DFT results

| Compound | Space group | Method | Calculated energy band gap [eV] |
|---|---|---|---|
| triclinic cesium mercury titanium sulfide Cs₂Hg₃Ti₂S₈ | P1̄, triclinic | HSE06 | 2.82 |